formula  system  theory  remark  result
dissociation of adsorbed SiH2I2 into adsorbed SiHI2 and H on PF3-precovered Co/Si-terminated CoSi(100) (4.3 PF3/nm²)  lateral cell area: 1.17 nm²  optB88-vdW//rev-vdW-DF2  not checked against measurements  reaction energy (each species adsorbed separately) 0.03 eV
F diffusion along the Rh(111)/N-terminated TiN(111) coincidence interface  16:13 supercell match, relative rotation 13.9°, with the strain (-0.4% and -0.4%) applied to TiN  PBEsol  the same calculation in r2SCAN missed its lab check; an idealized interface  activation energy including any defect formation (along [-101]) 2.23 eV; activation energy including any defect formation (along [1-21]) 2.23 eV